DFT-r2SCAN gives B12EuH12 [P31c] a site-projected magnetic moment of Eu of 6.79 Bohr magnetons.

DFT-r2SCAN gives Chevrel-phase BaMo6S8 a site-projected magnetic moment of Mo of 0.17 Bohr magnetons.

DFT-r2SCAN predicts that Nb2Ni3Si Laves phase has a site-projected magnetic moment of Nb of 0.56 Bohr magnetons and a site-projected magnetic moment of Ni of 0.56 Bohr magnetons.

DFT-r2SCAN gives Ni14PtAu [Amm2] a site-projected magnetic moment of Pt of 0.27 Bohr magnetons and a site-projected magnetic moment of Au of 0.09 Bohr magnetons.

DFT-r2SCAN gives the Sc-Fe-In compound Sc4FeIn [C2/c] a site-projected magnetic moment of Fe of -2.04 Bohr magnetons.

DFT-r2SCAN gives CaMg3Pd2 [P6/mmm] a site-projected magnetic moment of Ca of 0.07 Bohr magnetons and a site-projected magnetic moment of Pd of 0.05 Bohr magnetons.

DFT-r2SCAN predicts that the La-In-Sn compound La6InSn [P4/mmm] has a site-projected magnetic moment of In of -0.03 Bohr magnetons.

DFT-r2SCAN predicts that Np3Se4 [I-43d] has a site-projected magnetic moment of Np of 3.91 Bohr magnetons and a site-projected magnetic moment of Se of -0.05 Bohr magnetons.